DFT results

DFT-LDA predicts that rhombohedral Sn3Si5Ge8 [No. 160] has an average DOS within approximately ±0.4 eV of the Fermi level of 0.084 states/eV per atom.
DFT (r2SCAN) predicts that Ni substituting for Co in TaCo2Al [Fm-3m] (1 in 16) has an average DOS within approximately ±0.4 eV of the Fermi level of 0.199 states/eV per atom, a spin polarization near the Fermi level of 79.10 %, a net spin magnetic moment per cell of 17 Bohr magnetons and a maximum local spin moment of 1.265 Bohr magnetons.
vdW-DF-C09 gives tetragonal ScRhCuSi2 [No. 119] an average DOS within approximately ±0.4 eV of the Fermi level of 0.570 states/eV per atom.
r²SCAN+SOC gives a neutral Hf vacancy (next to 8 Cu, 4 Ga and 2 Hf) in Hf2Cu3Ga [Fmmm] (36-atom cell) an average DOS within approximately ±0.4 eV of the Fermi level of 0.624 states/eV per atom.
r²SCAN+SOC predicts that a neutral C vacancy (site 3 of 4) in Zr3Ta5C8 [C2/m] (48-atom cell) has an average DOS within approximately ±0.4 eV of the Fermi level of 0.240 states/eV per atom.
HSE12s predicts that the H_i^0 defect in tetragonal Ba2Au4GaGe3 [No. 115] (30-atom simulation cell) (remark: doubtful: the average over energy may be far from the value at the Fermi level itself, and can even change the other way) has an average DOS within approximately ±0.4 eV of the Fermi level of 0.380 states/eV per atom.
mBEEF gives cubic Nb6WRh [No. 200] an average DOS within approximately ±0.4 eV of the Fermi level of 0.966 states/eV per atom.
BEEF-vdW gives a neutral La-on-Rh antisite in La2Rh3Zn [R-3m] (24-atom cell) an average DOS within approximately ±0.4 eV of the Fermi level of 0.588 states/eV per atom.
hybrid DFT (HSE06) gives the Mg_Zn defect (next to 2 Pd and 10 Zn) in tetragonal PdZn8 [No. 139] (1/24 substitution) an average DOS within approximately ±0.4 eV of the Fermi level of 0.218 states/eV per atom.
DFT (r2SCAN) predicts that the Sc_La defect in orthorhombic LaPd4Al [No. 65] (1/6 substitution) has an average DOS within approximately ±0.4 eV of the Fermi level of 0.360 states/eV per atom.
DFT-LDA gives the V_Ag^0 defect (10-fold site) in orthorhombic Ag6ZnSn2 [No. 71] (27-atom simulation cell) an average DOS within approximately ±0.4 eV of the Fermi level of 0.355 states/eV per atom.
r²SCAN+rVV10 gives the Au_Pt defect (next to 4 Pd and 8 Pt) in tetragonal MoPt6Pd [No. 123] (1/24 substitution) an average DOS within approximately ±0.4 eV of the Fermi level of 0.916 states/eV per atom.